Computed values

According to r2SCAN+U, Rb3Cu2CoCl9 (P-3m1) has an average volume per atom of 23.2 Å³ per atom. According to r2SCAN meta-GGA, tetragonal SrAu₂Zn₉ (I4₁/amd, no. 141) has a Sr 4d PDOS at E_F (states/eV/Sr atom) of 0.83, an Au 5d PDOS at E_F (states/eV/Au atom) of 0.060 and a Zn 3d PDOS at E_F (states/eV/Zn atom) of 0.006. At the r2SCAN meta-GGA level, Na2SeO3 (P21/c) shows an E_hull of 0.0 meV/atom, a cohesive energy of 3.77 eV per atom and a mass per unit volume of 3.49 g/cm3. Experimentally, it has a density of 3.4 g/cm³ (monoclinic). According to r2SCAN meta-GGA, tetragonal LiTlS₂ (I4̄2d, no. 122) has an E_hull of 0.0 meV/atom, a cohesive energy of 3.15 eV per atom, a mass per unit volume of 4.81 g/cm3 and a formation energy with SOC of -0.756 eV per atom. At the r2SCAN meta-GGA level, tetragonal Ga₅Al₄ (I4/mmm, no. 139) shows a mean net atomic charge of Ga from Bader analysis of -0.41 e and a mean net atomic charge of Al from Bader analysis of 0.51 e. According to r2SCAN meta-GGA, orthorhombic Zr₅Ir₂Bi₂ (Cmce, no. 64) has a nearest-neighbour Zr–Ir distance of 2.74 angstrom and a nearest-neighbour Zr–Bi distance of 3.08 angstrom. At the r2SCAN+rVV10 level, USnTe4 (Cmc21) shows a VBM offset between the two spin channels of 0.03 eV and a spin splitting between the conduction band edges of 0.64 eV. At the r2SCAN+rVV10 level, monoclinic La₅BiS₄ (C2/m, no. 12) shows an average volume per atom of 27.3 Å³ per atom. At the r2SCAN+U level, triclinic ZnCoP₂O₇ (P1̄, no. 2) shows an O 2p orbital occupancy per atom of 5.1 and a DOS-weighted average of E − E_VBM over occupied O 2p states of -3.93 eV. According to r2SCAN+rVV10 shifted to the HSE06 gap, tetragonal SrGeAs₂ (I4̄2d, no. 122) has an index of refraction at 589 nm for light polarized perpendicular to the c-axis of 4.32 and a refractive index n_c at 589 nm of 3.93. According to r2SCAN+rVV10, monoclinic C₁₂H₁₀N₄ (P2₁/c, no. 14) has a computed energy band gap of 2.39 eV. According to r2SCAN meta-GGA, orthorhombic Y₂NiS (Cmcm, no. 63) has an Y 4d PDOS at E_F (states/eV/Y atom) of 0.77, a Ni 3d PDOS at E_F (states/eV/Ni atom) of 0.56 and a S 3p PDOS at E_F (states/eV/S atom) of 0.065.